First-principles data

1. Co5Li in #123: HSE06 V/N 12 A^3/atom
2. MgMo2Se4 in #227: PBEsol+DMFT (remark: not the ground state) largest screened d-shell local moment in the paramagnetic phase 2.837 μB, largest equal-time local magnetic moment of any d shell 3.078 μB
3. AlIn3NP3 in #8: r2SCAN V/N 21 A^3/atom
4. Zr4GaSnC2 in #187: PBEsol ΔEf -0.9 eV atom⁻¹
5. silver gallium selenide (AgGaSe2) in #166, on the lattice of AgAlSe2: HSE06 average distance from each atom to its closest neighbor 2.484 Å, mean Ga-site bond distance (CN = 6) 2.563 Å
6. InGa4N2As3 in #160, at 3 GPa: PBEsol (remark: without LO-TO splitting) highest phonon wavenumber at q = 0 (without LO–TO splitting) 618 cm-1
7. BaSrSnGe in #38: HSE12s calculated Eg 0.0 eV
8. Cd4Hg4S7Se in #156: PET-OMAD-S (machine-learned potential) Hill-averaged shear modulus GH 14.68 GPa, Young's modulus (Voigt–Reuss–Hill average) 40.62 GPa, C11 79.51 GPa, C12 52.18 GPa, C13 42.09 GPa, C33 91.27 GPa
9. MgIrP in P-6m2: LDA V/N 16 A^3/atom
10. Hf2V3Pt in R-3m, +1.5% uniaxial strain along [0001], other dimensions held: HSEsol+SOC calculated Eg 0.0 eV
11. Heusler MnCo2Si in Fm-3m, +1.5% biaxial strain in the (110) plane: r2SCAN lowest zone-center optical phonon frequency (negative if imaginary) 259.0 cm-1
12. FrCsTiCl6 in #216: r2SCAN+D3(BJ) εs 6
13. Zr6Ta3IrRh2 in #65: PET-MAD-S 1.6 (machine-learned potential) V/N 19 A^3/atom
14. RbLiZnF6 in #149: vdW-DF-C09 (remark: without LO-TO splitting) highest phonon wavenumber at q = 0 (without LO–TO splitting) 446 cm-1
15. Au3Zn in #187: r2SCAN ρλ perpendicular to the c-axis 8.955 10⁻¹⁶ Ω m², out-of-plane (c-axis) ρλ product 11.65 10⁻¹⁶ Ω m²
16. Rb2In2PbSn in P4mm, +3.6% shear strain between [001] and [110]: WC (remark: doubtful) electronic DOS in a window of about ±0.2 eV centered on the Fermi energy 0.216 states/eV per atom
17. Ga2Al2As3Sb in #42: HLE16 conduction-band effective mass 0.08 m0
18. In3AlN3P in #156: HISS calculated direct gap Eg,dir 0.277 eV
19. Sc2S2Te in #71, +4.5% biaxial strain in the (100) plane, other dimensions held: HSE06 calculated Eg 1.6 eV
20. BaCd2O3 in #71: PBEsol Hill-averaged shear modulus GH 36.76 GPa, Young's modulus (Voigt–Reuss–Hill average) 98.97 GPa, isotropic Poisson ratio (VRH) 0.346, longitudinal acoustic velocity (polycrystalline average) 4.596 km/s, speed of sound (shear waves, polycrystal) 2.230 km/s
21. HfV3CN3 in #38, on the lattice of HfNb3CN3: TM electronic DOS in a window of about ±0.2 eV centered on the Fermi energy 0.408 states/eV per atom
22. TiNbSnC in #187: LDA electronic DOS in a window of about ±0.2 eV centered on the Fermi energy 0.574 states/eV per atom
23. alpha-bismuth ferrite, -2% biaxial strain in the (10-10) plane: MS-B86bl calculated Eg 1.6 eV
24. ordered Rb1.75Li0.25O in #215: DD-RSH-CAM calculated Eg 4.0 eV